| crystal | space group | method | DD-r2SCANH minimum direct gap minus fundamental gap [eV] |
|---|---|---|---|
| GaC2H6TeBr | P1 | DD-r²SCANH with spin-orbit coupling | 0.24 |
| ordered Rb₀.₅K₀.₅Si | I4₁/acd, #142 | DD-r²SCANH with spin-orbit coupling | 0.19 |
| Be₂Si₂C₃ | P4₂/nmc, #137 | DD-r²SCANH | 0.15 |
| BaHf(BO₃)₂ | R-3c, #167 | DD-r²SCANH with spin-orbit coupling | 0.00 |
| TlSr₂Nb₃O₁₀ | P4/mmm, #123 | DD-r²SCANH with spin-orbit coupling | 0.49 |
| Ag₂BeSnO₄ | I-4, #82 | DD-r²SCANH with spin-orbit coupling | 0.20 |